Within rVV10, TiZrSe4 (P-3m1) is found to have a calculated band gap of 0.00 eV.